Calculated properties

DFT-r2SCAN run on amorphous InGaZnO4 of low density (5.24 g/cm³), O atom (bonded to 2 Ga at 1.77 to 1.80 Å), defect-free, quenched sample 5 (remark: such values missed their lab check; a learned potential made the glass) finished: quadrupole coupling C_Q of ¹⁷O = 5.04 MHz, field-gradient asymmetry η = 0.54